{"formula": "Sc:HfO2 in the antipolar Pbca phase, 6.25 cation% Sc, with compensating V_O on 1.56% of O sites", "case": "lattice-matched to the polar phase's (001) plane under -3% biaxial strain, own minimum-energy orientation, cation disorder from a single Hf30Sc2O63 SQS", "xc": "r²SCAN", "remark": "not checked against measurements", "ΔE relative to the polar Pca2_1 film [meV per formula unit]": -85.6}
{"formula": "SiCl3CH3 on the (0001) surface of ruthenium", "xc": "rev-vdW-DF2", "nearest surface Ru distance from adsorbate Cl [Å]": 2.63, "C-H bond length of the adsorbed species [Å]": 1.10, "C-Si bond length of the adsorbed species [Å]": 1.84, "longest intra-adsorbate Si-Cl bond length [Å]": 2.09}
{"formula": "β-Si3N4(0001) slab terminated by 6.0 NH2 and 6.0 NH per square nanometer of surface", "case": "C atom (in C5H7O2, which has no bond to the surface; bonded to H and 2 C) of reacted acetylacetone (enol) (split into C5H7O2 (with no bond to the surface) and H (on N)), θ = 0.67 nm⁻²", "xc": "PBEsol ΔSCF on r2SCAN+rVV10 geometries", "remark": "its lab check passed, but had no case like this; other products may be lower", "carbon 1s ionisation energy referred to the adsorbate-free surface's vacuum level after calibration against a single measured line [eV]": 287.77}
{"formula": "the reaction Al(CH3CH(CH2)CH3)Cl2* → AlCl2* + CH3CH(CH2)CH3* on Al/Ni-terminated NiAl(110)", "xc": "harmonic transition-state theory on optB88-vdW//rev-vdW-DF2", "remark": "the same calculation in rev-vdW-DF2 missed its lab check on barriers", "base-10 logarithm of the forward reaction rate constant in s⁻¹ at 200 °C": 5.0, "base-10 logarithm of the forward reaction rate constant in s⁻¹ at 300 °C": 6.4, "base-10 logarithm of the forward reaction rate constant in s⁻¹ at 400 °C": 7.3, "log₁₀(k_−1/s⁻¹), reverse step, per site with θ = 1 for each reacting adsorbate, T = 300 °C": 11.2, "log10 of the reactive uptake coefficient per gas-surface collision at T = 300 °C": 0.0}
{"formula": "dissociation of adsorbed CHNH into adsorbed CNH and H on Mo/N-terminated β-Mo2N(001)", "xc": "rev-vdW-DF2", "d_TS(C-H), breaking bond [Å]": 1.55, "imaginary frequency of the transition state (magnitude, rigid slab) [1/cm]": 765, "net adsorbate charge at the transition state from Bader analysis [e]": -1.15, "ZPE difference between transition state and initial state [eV]": -0.13}
{"formula": "gas-phase reaction MoO2Br2 + Si(OH)(CH3)(OSiH3)2 → MoO(OSi(CH3)(OSiH3)2)(OH)Br2", "case": "second reactant: a molecular model of a silanol beside a methyl; surface modeled: a low-k organosilicate", "xc": "ωB97M-V//ωB97X-D3(BJ)", "remark": "not checked against measurements; the new group bends back onto the metal, which a surface may not allow", "enthalpy of reaction at 298 K [kJ/mol]": -30.0, "ΔG_rxn (100 °C, 1 bar) [kJ/mol]": 51.6, "ΔG_rxn (200 °C, 1 bar) [kJ/mol]": 73.4, "ΔG_rxn (300 °C, 1 bar) [kJ/mol]": 95.0, "ΔG_rxn (400 °C, 1 bar) [kJ/mol]": 116.3}
{"formula": "low-density amorphous InGaZnO4 (4.75 g/cm³)", "case": "H atom (neighbours Ga at 1.63 Å (which has 3 O), Zn at 1.74 Å (3 O); nearest O at 2.71 and 2.77 Å) at an O vacancy holding one H (charge 0; as H on metal; the missing O was bonded to 2 Ga and 1 Zn; nearest metals Zn at 1.7 Å, Ga at 1.7 Å, Ga at 2.7 Å, Ga at 3.6 Å and In at 3.8 Å)", "xc": "HSE06 on r2SCAN geometries", "remark": "a learned potential made the glass; it may ionize in a larger cell; this form is never the stable one in HSE06", "atomic s spin population ρ_s in the PAW sphere [electrons]": 0.002}
{"formula": "amorphous InZnO_x (In/Zn = 1/3)", "case": "O atom (bonded to 4 Zn; 3.92 Å from the defect) at interstitial H (charge +1; as a hydroxyl; nearest metals Zn at 2.3 Å, Zn at 2.3 Å, Zn at 2.5 Å, Zn at 2.5 Å and In at 2.6 Å)", "xc": "HSE06 on r2SCAN geometries", "remark": "such values missed their lab check; a learned potential made the glass", "¹⁷O NMR quadrupolar coupling parameter C_Q [MHz]": 4.11}